Computed values

TeTi2 (I4/mmm) / r2SCAN meta-GGA / volume: 18.2 Å³ per atom
HfInPd2 (P4/mmm) / DFT (PBEsol) / volume: 17.7 Å³ per atom